Q: What does ωB97M-V//ωB97X-D3(BJ) give for the gas-phase dissociation Ta(SiCl3)Cl4⁻ (rearranged) → TaCl4 + SiCl3⁻ (remark: not checked against measurements)?
A: The dissociation energy at 0 K is 1.97 eV.

Q: What does rev-vdW-DF2 give for COS on clean RuAl(110) (molecular adsorbate, areal density 1.00 nm⁻²) (remark: at best metastable, as a reacted form is lower in r2SCAN+rVV10)?
A: The shortest bond from adsorbate C to surface Ru is 2.00 Å.

Task: estimate the r²SCAN+rVV10 result for the reaction O-H* + MoO2Cl2 → O-MoO2Cl* + HCl at a full inhibitor layer of methanesulfonic acid (bound by MeSO3H + OH* → CH3SO3* + H2O; 3.6 per nm²) on amorphous Al2O3 with 7.2 OH per 100 Å² of surface (1.11 nm² supercell) (remark: not checked against measurements; one patch of a glass that a learned potential made; the slab has a lower form).
Answer: transition-state energy (relative to the separated reactants) 1.01 eV, activation barrier (from the adsorbed state) 1.95 eV, reaction energy (from the separated reactants to the adsorbed products) 0.16 eV and reaction energy (from the separated reactants to the separated products) 0.39 eV

Task: estimate the HSE06 on r²SCAN geometries result for Cd substituting for In at the (110) antiphase boundary in InAs (indium arsenide) in F-43m (after a lateral shift from the ideal structure, charge state -1) (remark: not checked against measurements).
Answer: segregation energy (on the site nearest the fault plane, negative if bound) 0.167 eV and segregation energy (on the lowest site near the fault, negative if bound) -0.064 eV

Task: estimate the B3LYP-D4/C-PCM with 12 explicit outer waters result for aqueous [TeOF3(OH)2]⁻ (octahedral, singlet).
Answer: mean bond length from Te to F 1.963 Å, mean bond length from Te to oxo 1.850 Å, mean bond length from Te to hydroxide 1.947 Å, number of hydrogen bonds donated to the outer waters 2 and number of hydrogen bonds accepted from the outer waters 5

Task: estimate the rev-vdW-DF2 result for MoO2F2* → MoOF2* + O* on Mo(321) (remark: this method missed its lab check; it probably has a faster way to split).
Answer: activation barrier from the adsorbed reactant 0.40 eV and energy of the transition state relative to the gas-phase reactant -4.79 eV

Task: estimate the PBEsol on r²SCAN+rVV10 geometries result for a shorted capacitor of polar (Pca21) Hf0.5Zr0.5O2 (111) between Ru(0001) electrodes (6 cation planes thick, ordered alloy, hcp Ru strained to fit the film, abrupt single-domain model, polarization counted from cubic fluorite, with 1/2 O removed and 1/2 F added for each outermost cation at its top interface, polarized toward the top interface) (remark: the same calculation in HSE06 missed its lab check).
Answer: electron barrier (interface that the polarization points away from) 1.52 eV, electron barrier (interface that the polarization points toward) 1.61 eV, hole barrier (interface that the polarization points away from) 2.47 eV and hole barrier (interface that the polarization points toward) 2.38 eV

Task: estimate the r²SCAN result for a Zn atom (bonded to 4 O; to 5 O without the defect; 3.29 Å from the defect) at interstitial H (charge -1; as a hydroxyl; nearest metals Zn at 2.4 Å, Ga at 2.7 Å, In at 2.8 Å, In at 2.9 Å and Zn at 3.3 Å) in amorphous InGaZnO4 (remark: not checked against measurements; a learned potential made the glass; metals trap two of the electrons, and in HSE06 such forms are almost never as stable as charge +1; includes a lasting rearrangement of the glass; without the cell's charged background, about 0.2 eV higher per unit of positive charge; with the core hole its sign may differ).
Answer: initial-state Zn 1s binding-energy shift (relative to its element's mean in the defect-free film) 0.35 eV and initial-state Zn 1s binding-energy shift (relative to the same atom without the defect) 0.29 eV

Task: estimate the r²SCAN-D4//ωB97X-D3(BJ) result for the gas-phase ion-pair formation e⁻ + IMe → C5H7N2⁺ (SMILES [CH2]n1[c-][n+](C)cc1) + H⁻ + e⁻ (parent molecule: 1,3-dimethylimidazol-2-ylidene) (remark: not checked against measurements).
Answer: thermochemical threshold energy at 0 K 10.13 eV

Task: estimate the ωB97M-V//ωB97X-D3(BJ) result for O atom loss from gas-phase AsOCl⁻ to give AsCl⁻ (remark: not checked against measurements).
Answer: dissociation energy at 0 K 5.51 eV

Q: What does RPBE give for the Σ33 (225)[1-10] symmetric tilt grain boundary in rock-salt TiN (remark: not checked against measurements)?
A: The grain boundary energy is 2.392 J/m².

Q: What does r²SCAN give for an O atom (bonded to 3 Hf at 1.99 to 2.11 Å; 3.3 Å into the monoclinic HfO2(001) from the electrode's outer plane) in a stack of metal-insulator-metal stack of monoclinic (001) HfO2 with (111) TiN electrodes (remark: one small model of the interface)?
A: The Bader charge of O (ground state) is -1.36 e and the gain of electrons on the atom with a core hole (in the bands within about 1 eV of the Fermi level) is 0.00.

Q: What does r²SCAN-D4//PBE0-D3(BJ) give for the gas-phase reaction Ge(OH)2 → Ge(OH) + OH (remark: not checked against measurements)?
A: The bond dissociation enthalpy at 298 K is 438.8 kJ/mol.

Q: What does r²SCAN give for a Zn atom (bonded to 5 O at 1.97 to 2.24 Å) in amorphous Ga-Zn oxide (Ga:Zn = 1:1) (defect-free, quenched sample 2) (remark: such values missed their lab check; a learned potential made the glass)?
A: The quadrupole coupling C_Q of ⁶⁷Zn is 23.3 MHz and the field-gradient asymmetry η is 0.24.

Task: estimate the RPBE + defect scattering theory result for palladium replacing copper (Pd(Cu)) in CuAl2 (copper dialuminide) in I4/mcm (remark: not checked against measurements).
Answer: residual resistivity in the dilute limit (averaged over directions) 1.07 μΩ cm per at.%

Task: estimate the RPBE at r²SCAN's lattice result for Cd on Ga's site next to interstitial H in wurtzite GaN in P63mc (charge 0, Cs symmetry).
Answer: bond length H-N (at the defect) 1.033 Å and distance H···N (to the nearest acceptor that the defect's H faces) 2.189 Å

Task: estimate the LAK on r²SCAN geometries result for a Zn atom (neighbours O at 1.94, 1.94, 2.00 and 2.14 Å; nearest metal Zn at 2.90 Å; 3.81 Å from the defect) at interstitial H (charge +1; as a hydroxyl; nearest metals Zn at 2.3 Å, Zn at 2.4 Å, Zn at 2.4 Å, Zn at 2.6 Å and Zn at 2.6 Å) in amorphous In-Zn oxide (In:Zn = 1:3) (remark: such values missed their lab check; a learned potential made the glass).
Answer: quadrupole coupling C_Q of ⁶⁷Zn 39.2 MHz and field-gradient asymmetry η 0.44

Task: estimate the rev-vdW-DF2//r²SCAN+rVV10 result for the reaction Hf(NMe2)4 → C8H23HfN4* + H* (by C-H scission; Hf(NMe2)4 = tetrakis(dimethylamido)hafnium) at a full inhibitor layer of acetic acid (bound by AcOH → C2H3O2* + ½ H2; 7.6 per nm²) on clean (0001) facet of Ru (1.57 nm² supercell) (remark: not checked against measurements; a product has no bond to the surface, and might desorb; the inhibitors move aside, over an unknown barrier).
Answer: reaction energy (from the separated reactants to the adsorbed products) 1.17 eV

Q: What does rev-vdW-DF2 give for BN on Al-terminated Al3Ta(110)?
A: The shortest bond from adsorbate B to surface Ta is 2.18 Å, the shortest bond from adsorbate B to surface Al is 2.22 Å, the shortest bond from adsorbate N to surface Al is 1.96 Å and the B-N bond length within the adsorbate is 1.35 Å.

Q: What does LDA give for rutile-structured TiO2 with 2 gallium substituted for titanium and 1 missing oxygen atom per 8 formula units (lowest-energy configuration found, (101) film coherently strained to RuO2, space group P1, ideal rutile axes) (remark: the same calculation in PBEsol on the r2SCAN+rVV10 structure missed its lab check; for one orientation of the dopants)?
A: The optical permittivity along a is 6.30, the optical permittivity along b is 6.10 and the optical permittivity along c is 7.04.

Task: estimate the rev-vdW-DF2 with HSE06 band edges result for potassium replacing zirconium (K(Zr)) in monoclinic zirconia in P21/c (chemical potentials referenced to the elemental phases) (remark: not checked against measurements).
Answer: formation energy with Fermi level in mid gap 8.50 eV and most stable charge with Fermi level in mid gap -3 e

Q: What does RPA+rSE@PBEsol//r²SCAN+rVV10 give for SiMe3(NMe2) adsorbed on amorphous SiO2 with 4.1 Si-CH3 per nm² (molecular adsorbate, areal density 0.69 nm⁻²) (remark: not checked against measurements; one small patch, and a learned potential made the glass)?
A: The adsorption energy (negative if bound) is -0.57 eV.

Task: estimate the r²SCAN+rVV10//rev-vdW-DF2 result for the reaction Co(iPr-dad)2* → Co(CH3CH(CH3)NCHCNCH(CH3)CH3)(iPr-dad)* + H* on Si-terminated CoSi2(111) (iPr-dad: 1,4-diisopropyl-1,4-diazabutadiene) (remark: this method puts whole depositions too far uphill; close to its periodic image, so may depend on the cell's size).
Answer: reaction energy (each species adsorbed separately) -2.79 eV

Q: What does transition-state theory on ωB97M-V//r²SCAN+rVV10 give for the reaction [C4H12NSi]* + Ru(tmm)(CO)3 → [C4H12NSi]Ru(tmm)(CO)2* + CO (Ru(tmm)(CO)3 = tricarbonyl(trimethylenemethane)ruthenium) at a full inhibitor layer of bis(dimethylamino)dimethylsilane (bound by SiMe2(NMe2)2 + H* → SiC4H12N* + C2H7N; 3.1 per nm²), less one molecule per cell, on amorphous Ta2O5 with 4.7 OH per 100 Å² of surface (supercell area 1.27 nm², p_gas = 10 Pa) (remark: not checked against measurements; an unconfirmed saddle; one patch of a glass that a learned potential made; the slab has a lower form; with estimated vibrations)?
A: The log10 of the net rate per site in s⁻¹, ignoring competing reactions (150 °C) is -16.9, the log10 of the net rate per site in s⁻¹, ignoring competing reactions (250 °C) is -13.8 and the log10 of the net rate per site in s⁻¹, ignoring competing reactions (350 °C) is -11.7.

Q: What does ωB97M-V/SMD//B3LYP-D4 with no outer waters give for the neutral complex [Zn(C2H3O2)(OH)(H2O)3] in water (trigonal bipyramidal, singlet, ligand bound by 1 carboxyl O; ligand, in any protonation state: acetate)?
A: The Wiberg bond order from Zn to the ligand's carboxyl O is 0.16, the Wiberg bond order from Zn to hydroxide is 0.26, the lowest Wiberg bond order from Zn to water is 0.08 and the highest Wiberg bond order from Zn to water is 0.12.

Q: What does a collision-limit estimate on ωB97M-V//PBE0-D3(BJ) give for the gas-phase reaction Rh(Me-amd)(CO)2 → Rh(CO)2 + Me-amd (Me-amd: N,N'-dimethylacetamidinato) (remark: not checked against measurements; unsure, as CCSD(T) disagrees)?
A: The log10 of an upper bound on the high-pressure rate constant in s⁻¹ (200 °C) is -20.6, the log10 of an upper bound on the high-pressure rate constant in s⁻¹ (300 °C) is -13.4 and the log10 of an upper bound on the high-pressure rate constant in s⁻¹ (400 °C) is -8.4.

Task: estimate the LAK on r²SCAN geometries result for a Zn atom (bonded to 3 O; 3.46 Å from the defect) at an O vacancy holding one H (charge +1; as H on metal; the missing O was bonded to 1 In, 1 Ga and 2 Zn; nearest metals In at 2.0 Å, Zn at 2.3 Å, Zn at 2.4 Å, Ga at 2.7 Å and Zn at 3.5 Å) in amorphous In-Ga-Zn-O (In:Ga:Zn = 1:1:2) (remark: such values missed their lab check; a learned potential made the glass; includes a lasting rearrangement of the glass).
Answer: quadrupole coupling C_Q of ⁶⁷Zn 50.6 MHz

Task: estimate the RPBE on rescaled rev-vdW-DF2 geometries result for outward diffusion of F at the Al-terminated γ-TiAl(110) surface (indices of the four-atom cell, 1.5 F atoms/nm², from its most stable site 2.15 to 5 Å deep to that up to 2.15 Å deep) (remark: not checked against measurements).
Answer: overall barrier (without zero-point energy) 0.30 eV

Q: What does LDA give for rutile TiO2 with 2 Dy for Ti and 1 O vacancy in 8 formula units (lowest arrangement found, stress-free, space group Imm2, the ideal rutile cell's axes a ≤ b) (remark: not checked against measurements; undoped rutile TiO2 comes out much too soft; includes local shifts around the defects)?
A: The mean polar displacement of Ti along a is 0.076 Å, the mean polar displacement of Ti along b is 0.076 Å, the mean polar displacement of Ti along c is 0.000 Å and the ionic polarization from formal charges is 9.4 μC/cm².

Task: estimate the RPBE on r²SCAN+rVV10 geometries result for isolated Ti atom on free-standing monolayer 1H-MoS2 with one ring bounded by three vacant S columns (remark: not checked against measurements; assumes that the spin changes freely; leaving the opening costs more).
Answer: barrier to pass through the sheet from where it lands 2.03 eV

Q: What does r²SCAN ΔSCF give for an In atom (neighbours O at 2.08, 2.13, 2.15, 2.21, 2.21 and 2.25 Å; nearest metal Ga at 2.82 Å) in amorphous In-Ga-Zn-O (In:Ga:Zn = 1:4:1) (defect-free, melt-quenched sample 2) (remark: not checked against measurements; a learned potential made the glass)?
A: The core-level In 3d binding-energy shift (relative to its element's mean in the defect-free film) is -0.29 eV.

Task: estimate the r²SCAN-D4//ωB97X-D3(BJ) result for dissociative ionization of gaseous RuH2(PF3)4 into RuH(PF3)4 + H⁺ + 2 e⁻ by electron impact (remark: not checked against measurements).
Answer: thermochemical threshold energy at 0 K 16.72 eV